Q: What does PET-MAD-S 1.6 (machine-learned potential) give for ordered In0.75Ga0.25P (Cm, monoclinic) (+1% biaxial strain parallel to (100))?
A: The V/N is 24.7 Å³/atom.